Simulation summary

La3Al4Ge2 (C2/m) by DFT (r2SCAN) -> Al–Ge nearest-neighbor distance 2.50 angstrom, La–Al nearest-neighbor distance 3.31 angstrom
La3PdCu3 (Imm2) by DFT (r2SCAN) -> nearest-neighbour spacing d(Cu–Cu) 2.53 angstrom, Pd–Cu nearest-neighbor distance 2.55 angstrom, La–Cu nearest-neighbor distance 2.95 angstrom, La–Pd nearest-neighbor distance 2.96 angstrom
MgIn2CrF6 (I4/mmm, #139) by r2SCAN+U -> Cr–F nearest-neighbor distance 1.98 angstrom, Mg–F nearest-neighbor distance 2.00 angstrom, In–F nearest-neighbor distance 2.91 angstrom
BaIr2BAs (I4mm, #107) by DFT (r2SCAN) -> Ir–B nearest-neighbor distance 2.13 angstrom, Ir–As nearest-neighbor distance 2.45 angstrom, Ba–As nearest-neighbor distance 3.33 angstrom